DFT results

formula, system, method, remark, result
cyclo[CCHCHCHCHCH] adsorbed on Si-terminated Mo3Si(110) precovered with 17.7 Si per nm², 1.35 nm² cell, rev-vdW-DF2, the surface itself rearranges; the search may have missed a lower arrangement of the layer, net Bader charge on the adsorbate -0.66 e; work function change on adsorption -0.45 eV; highest harmonic wavenumber of the adsorbate 3099 cm-1
wet-etch step in which aqueous F⁻ breaks the Ge-O bond of the GeO2 cluster model Ge(OH)3-OGe(OH)3, "1 M etchant, 6 more waters treated explicitly, associative channel", ωB97M-V/SMD//B3LYP-D4, this method missed its lab check, electronic energy of the reactant complex relative to the separated reactants -88.4 kJ/mol; electronic energy of the first transition state relative to the separated reactants (Ge-F forms) -72.3 kJ/mol; electronic energy of the intermediate relative to the separated reactants (adduct) -104.0 kJ/mol; electronic energy of the second transition state relative to the separated reactants (Ge-O breaks) -42.0 kJ/mol; electronic energy of the product complex relative to the separated reactants -78.1 kJ/mol